Simulation summary

formula  theory  remark  result
amorphous Cu₀.₆₇W₀.₃₃ alloy  r2SCAN meta-GGA  a learned potential made the glass; the alloy has partly unmixed; some cells are partly ordered; this method failed its lab check  total thermal conductivity (T = 600 K) 11.8 W/(m K)
amorphous Zr₀.₅Si₀.₃₁Ti₀.₁₉ alloy  r2SCAN meta-GGA  a learned potential made the glass; this method failed its lab check  total thermal conductivity (T = 600 K) 7.86 W/(m K)
amorphous Cu₀.₅₈Zr₀.₄₂ alloy  r2SCAN meta-GGA  a learned potential made the glass; this method failed its lab check  total thermal conductivity (T = 100 K) 1.89 W/(m K); total thermal conductivity (T = 150 K) 2.65 W/(m K); total thermal conductivity (T = 200 K) 3.37 W/(m K); total thermal conductivity (T = 250 K) 4.08 W/(m K); total thermal conductivity (T = 400 K) 6.25 W/(m K); total thermal conductivity (T = 500 K) 7.75 W/(m K)
amorphous Ti60Ca40  r2SCAN meta-GGA  a learned potential made the glass; the alloy has partly unmixed; this method failed its lab check  total thermal conductivity (T = 100 K) 1.62 W/(m K); total thermal conductivity (T = 150 K) 2.28 W/(m K); total thermal conductivity (T = 200 K) 2.92 W/(m K); total thermal conductivity (T = 250 K) 3.54 W/(m K); total thermal conductivity (T = 400 K) 5.41 W/(m K); total thermal conductivity (T = 500 K) 6.68 W/(m K)
amorphous W₀.₆₃Ir₀.₃₇ alloy  r2SCAN meta-GGA  a learned potential made the glass; some cells are partly ordered; this method failed its lab check  total thermal conductivity (T = 100 K) 2.13 W/(m K); total thermal conductivity (T = 150 K) 3.01 W/(m K); total thermal conductivity (T = 200 K) 3.84 W/(m K); total thermal conductivity (T = 250 K) 4.66 W/(m K); total thermal conductivity (T = 400 K) 7.13 W/(m K); total thermal conductivity (T = 500 K) 8.80 W/(m K)
amorphous Ni-Ti alloy (50 at.% Ti, balance Ni)  r2SCAN meta-GGA  a learned potential made the glass; this method failed its lab check  total thermal conductivity (T = 100 K) 1.74 W/(m K); total thermal conductivity (T = 150 K) 2.45 W/(m K); total thermal conductivity (T = 200 K) 3.10 W/(m K); total thermal conductivity (T = 250 K) 3.72 W/(m K); total thermal conductivity (T = 400 K) 5.55 W/(m K); total thermal conductivity (T = 500 K) 6.80 W/(m K)
amorphous W₀.₅₈Ni₀.₂₈Si₀.₁₄ alloy  r2SCAN meta-GGA  a learned potential made the glass; this method failed its lab check  total thermal conductivity (T = 600 K) 9.68 W/(m K)
amorphous Ni50Mo32W18  r2SCAN meta-GGA  a learned potential made the glass; some cells are partly ordered; this method failed its lab check  total thermal conductivity (T = 600 K) 12.6 W/(m K)